Computed values

BaPdS₂ [Cmcm, no. 63] was studied in r2SCAN+rVV10, where its theoretical bandgap energy equals 0.34 eV.